Pt(111) (clean surface), reaction HfCp2Me2 → C12H15Hf* + H* (by C-H scission; HfCp2Me2 = bis(cyclopentadienyl)dimethylhafnium), 1.07 nm² cell by optB88-vdW//r2SCAN+rVV10 (remark: not checked against measurements; its electronic state is in doubt) → ΔE, separated reactants → adsorbed products -1.97 eV
W(110) with 5.3×10¹⁴ Cl/cm² on its terrace, etch step *WO2 + *Cl → WO2Cl(g) (the W is an adatom, and takes Cl from the terrace), 1.13 nm² cell by RPBE//r2SCAN+rVV10 (remark: not checked against measurements) → ΔE_rxn (to adsorbed products) 0.00 eV, reaction energy, final state the adsorbed product in its most stable form found -0.47 eV
otherwise bare Si(001)-2×1 surface with rebonded SB-type steps, reaction Br* + H* → HBr(g) (recombinative desorption) at two neighbouring rebonded atoms at a step's foot (Ge-Br and Ge-H), 4.73 nm² cell by rev-vdW-DF2//r2SCAN+rVV10 (remark: not checked against measurements; a structure isn't fully relaxed; the steps were kept buckled, though a level form with spins is lower in some methods) → energy change of reaction, final state = separated products 1.97 eV
reaction RuO(chd)* → Ru(chd)* + O* on Ru(10-15), chd: 1,3-cyclohexadiene by r2SCAN+rVV10//rev-vdW-DF2 (remark: this method puts whole depositions too far uphill) → energy change of the surface reaction, each species adsorbed on its own -0.52 eV
Si(111) with a full layer of H, one on each top Si atom, etch step (*Si)SiF3 → *SiF + SiF2(g) (SiF2 leaving), 1.15 nm² cell by rev-vdW-DF2//r2SCAN+rVV10 (remark: not checked against measurements) → ΔE_rxn (to adsorbed products) 1.75 eV
amorphous InGaZnO4 with 6.9 OH per nm², reaction C3H9OSi* + H* → C3H10OSi at a full inhibitor layer of (dimethylamino)trimethylsilane (bound by SiMe3(NMe2) + H* → SiC3H9* + C2H7N; 3.4 per nm²), 1.16 nm² cell by r2SCAN+rVV10 (remark: this method missed its lab check on layers' densities and losses; one patch of a glass that a learned potential made; the slab has a lower form) → energy of reaction to the adsorbed products 1.40 eV, reaction energy after desorption of the gaseous product 2.88 eV, gaseous product desorption energy 1.48 eV
reaction TaF* + H* → Ta* + HF* on Al-terminated Al3Ta(110) by RPBE//rev-vdW-DF2 (remark: this method puts whole depositions too far uphill) → energy change of the surface reaction, each species adsorbed on its own 1.95 eV
elementary step SiF2I2* + * → SiF2I* + I* on tetragonal WSi2(112) with Si termination by rev-vdW-DF2 (remark: not checked against measurements) → energy change of the surface reaction, each species adsorbed on its own -1.50 eV
the reaction SiHCl* → SiCl* + H* on Mo/Si-terminated tetragonal MoSi2(110) by optB88-vdW//rev-vdW-DF2 (remark: not checked against measurements) → energy change of the surface reaction, each species adsorbed on its own 0.05 eV
the reaction CF3C(O)2CHC(O)CF2O* → CF3C(O)2CHC(O)CFO* + F* on Cu(111) by optB88-vdW//rev-vdW-DF2 (remark: not checked against measurements) → energy change of the surface reaction, each species adsorbed on its own -0.67 eV
the reaction Ta(NH)* → Ta* + NH* on N-terminated ε-TaN(10-11) by r2SCAN+rVV10//rev-vdW-DF2 (remark: this method puts whole depositions too far uphill) → energy change of the surface reaction, each species adsorbed on its own 0.59 eV
Al(CH3)2(a) + MoO2F2(a) → Al(CH3)2F(a) + MoO2F(a) on a Mo(110) surface by r2SCAN+rVV10//rev-vdW-DF2 (remark: this method puts whole depositions too far uphill; a pose with a barely broken bond is lower) → energy change of the surface reaction, each species adsorbed on its own -0.73 eV